1. NaTaSO₂ (P4/mmm), (110) biaxial strain, ε = -1%: r²SCAN strain-induced change in total energy 2.797 meV per atom, mean biaxial stress (tension positive) -2.804 GPa
2. delta-molybdenum mononitride (P6₃mc), +1.5% biaxial (0001) strain at constant perpendicular cell length: PET-OMat-S (machine-learned potential) strain-induced change in total energy 8.971 meV per atom, mean biaxial stress (tension positive) 9.171 GPa